| Crystal | Space group | System | Functional | Theoretical band gap [eV] | experimental value |
|---|---|---|---|---|---|
| BaV2O6 | No. 21 | - | HSE06 | 4.51 | - |
| CsRbCd2P2 | No. 99 | - | HSE06 | 1.26 | - |
| HfZrN2 | No. 164 | - | LDA (VWN) | 0.00 | - |
| H2GaCl5 | No. 1 | - | DD-r²SCANH | 8.11 | - |
| WRuAg2 | I-4m2 | - | HSE12s | 0.00 | - |
| In3AlO6 | No. 187 | +0.8% uniaxial strain along [11-20] | DD-r²SCANH | 3.59 | - |
| MoPt2Ag | No. 123 | - | PBEsol+DMFT | 0.00 | - |
| LiTiNO | No. 187 | - | TASK | 1.26 | - |
| Ca3N2 | No. 164 | - | evGW@r²SCAN | 3.09 | Ca3N2 (α, anti-bixbyite, Ia-3): band gap = 1.55 eV |
| Sc3NiCu2 | No. 65 | +3% biaxial strain in the (001) plane, other dimensions held | r²SCAN+rVV10 | 0.00 | - |
| TiSi4C5 | No. 160 | - | TASK | 1.52 | - |
| RbCu4S3 | No. 123 | - | WC | 0.00 | - |
| Lu5YO9 | No. 156 | on the lattice of La5YO9 | HSE06 | 4.28 | - |
| Ti2MoC | No. 12 | - | HSE06 | 0.00 | - |
| KLiAl2Si2 | No. 99 | - | HSE12 | 0.00 | - |
| Au5Ag | No. 189 | +2.25% shear strain between [0001] and [11-20] | SCAN+rVV10 | 0.00 | - |